ZrC in No. 225, iron on the carbon site | RPBE on r2SCAN geometries (remark: not checked against measurements) | defect formation energy of dissolved Fe, carbon chemical potential from diamond, Fe from its bulk: 5.04 eV
interstitial In in amorphous TiB2, relaxed from the largest voids, site-averaged | RPBE on r2SCAN geometries (remark: not checked against measurements; a learned potential made the glass; an estimate, as the glass settled further at some sites; the glass settled further at some sites) | solution energy referenced to bulk In: 1.56 eV
NbSi2 in No. 180, indium on the silicon site | PBEsol on r2SCAN geometries (remark: not checked against measurements) | heat of solution of indium (references: bulk In and bulk Si): 1.92 eV
TiRu in No. 221, tantalum on the ruthenium site | PBEsol on r2SCAN geometries (remark: not checked against measurements) | heat of solution of tantalum (references: bulk Ta and bulk Ru): 1.76 eV
V2AlC in P63/mmc, Be on V's site | PBEsol on r2SCAN geometries (remark: not checked against measurements) | heat of solution of beryllium (references: bulk Be and bulk V): 2.07 eV
Pd2Si in No. 189, iridium on the silicon site, lowest of the nonequivalent sites, elemental-reference or zero-vacancy-energy bounds for the rich limits, equilibrium with other compounds disregarded | optB86b-vdW on r2SCAN geometries (remark: not checked against measurements) | dissolution energy of Ir from bulk Ir (Pd-rich): 1.18 eV | dissolution energy of Ir from bulk Ir (Si-rich): 3.20 eV
ZrSi2 in No. 63, P bound to the Zr vacancy, P with 2 Si and 5 Zr neighbors, one Si having left its site to become an antisite on the Zr sublattice, including vacancy formation, P from PH3 with H2 as by-product, Zr chemical potential from pure Zr | r2SCAN+rVV10 on rescaled r2SCAN geometries (remark: not checked against measurements) | E_sol (no ZPE): 4.08 eV | dissolution energy with r2SCAN zero-point correction: 3.89 eV
Ti5Si3 in P63/mcm, interstitial In | RPBE on r2SCAN geometries (remark: not checked against measurements; it pushes an atom of Si off its site) | solution energy of In relative to bulk In: 1.87 eV
single Ga interstitial in low-density amorphous SiO2, charge state q = 0, lowest-energy site per supercell, averaged over supercells | PBEsol on r2SCAN geometries (remark: not checked against measurements; the glass is a bond-switching model) | solution energy referenced to bulk Ga: 2.76 eV | solution energy referenced to the isolated Ga atom: -0.30 eV
an extra In atom in amorphous Ti35Al15N50, relaxed from the largest voids, mean over sites | r²SCAN (remark: not checked against measurements; a learned potential made the glass) | solution energy referenced to bulk In: 2.41 eV
TiSi2 in Cmcm, Ru on Ti's site, rich limits set by the pure elements or spontaneous vacancies, ignoring other compounds | PBEsol on r2SCAN geometries (remark: not checked against measurements) | dissolution energy of Ru from bulk Ru (Ti-rich): 2.05 eV | dissolution energy of Ru from bulk Ru (Si-rich): 0.03 eV
Al3Nb in No. 139, magnesium on the aluminum site, lowest of the nonequivalent sites, elemental-reference or zero-vacancy-energy bounds for the rich limits, equilibrium with other compounds disregarded | RPBE on r2SCAN geometries (remark: not checked against measurements) | dissolution energy of Mg from bulk Mg (Nb-rich): 0.27 eV | dissolution energy of Mg from bulk Mg (Al-rich): 0.83 eV
Nb4N3 in No. 139, calcium on the niobium site, most stable of the symmetry-inequivalent sites | optB86b-vdW on r2SCAN geometries (remark: not checked against measurements) | heat of solution of calcium (references: bulk Ca and bulk Nb): 0.33 eV
interstitial Ge in amorphous Zr2Al2O7, q = +2 e, Fermi level in mid-gap, arithmetic mean over the global-minimum sites of the cells | r²SCAN (remark: not checked against measurements; a learned potential made the glass) | solution energy referenced to bulk Ge: 1.20 eV | solution energy referenced to the isolated Ge atom: -2.68 eV
Ta in P42/mnm, Pd on Ta's site, the lowest of the inequivalent sites | optB86b-vdW on r2SCAN geometries (remark: not checked against measurements) | solution energy of Pd relative to bulk Pd: -0.88 eV
Mn interstitial in hydrogenated amorphous silicon carbonitride (a-SiCN:H, 39 at.% H), q = +3 e, Fermi level in mid-gap, arithmetic mean over the global-minimum sites of the cells | r²SCAN (remark: not checked against measurements; the glass is a bond-switching model; charge or spin leaves the guest in some cells; the glass settled further in some cells) | solution energy referenced to bulk Mn: 6.01 eV | solution energy referenced to the isolated Mn atom: 2.78 eV
IrO2 in P42/mnm, Mg on Ir's site | optB86b-vdW on r2SCAN geometries (remark: not checked against measurements) | heat of solution of magnesium (references: bulk Mg and bulk Ir): -4.12 eV
Ta4N3 in I4/mmm, interstitial Pd, vacancy-ordered rock-salt structure | RPBE on r2SCAN geometries (remark: not checked against measurements) | solution energy of Pd relative to bulk Pd: 4.56 eV
an extra In atom in amorphous CaMgSi2O6, charge +1, Fermi level at mid-gap, mean over cells' lowest sites | r²SCAN (remark: not checked against measurements; a learned potential made the glass) | solution energy referenced to bulk In: 0.83 eV | solution energy referenced to the isolated In atom: -1.57 eV
an extra Ag atom in amorphous SiO2 with one OH group to six Si, charge 0, mean over cells' lowest sites | PBEsol on r2SCAN geometries (remark: not checked against measurements; the glass is a bond-switching model; the glass settled further in some cells) | solution energy referenced to bulk Ag: 2.89 eV | solution energy referenced to the isolated Ag atom: -0.20 eV
Ta4N5 in No. 87, iridium on the tantalum site, Δμi ≤ 0 and vacancy E_f ≥ 0 as the only bounds on the rich limits, no limits from other compounds | r²SCAN (remark: not checked against measurements) | dissolution energy of Ir from bulk Ir (Ta-rich): 5.40 eV | dissolution energy of Ir from bulk Ir (N-rich): 3.44 eV
W2C in No. 162, rhodium on the tungsten site | PBEsol on r2SCAN geometries (remark: not checked against measurements) | heat of solution of rhodium (references: bulk Rh and bulk W): 0.72 eV
interstitial Sb in amorphous Ru37Ta37N26, relaxed from the largest voids, site-averaged | PBEsol on r2SCAN geometries (remark: not checked against measurements; a learned potential made the glass) | solution energy referenced to bulk Sb: 0.65 eV
AlTiN2 in No. 141, I bound to the Al vacancy, I next to 6 N and 1 Ti, one Ti atom moved from its own site to a site of Al, including the vacancy's formation, I taken from I2 gas, removed Al referred to the pure element | RPBE on rescaled r2SCAN geometries (remark: not checked against measurements) | E_sol (no ZPE): 10.63 eV | dissolution energy with r2SCAN zero-point correction: 10.66 eV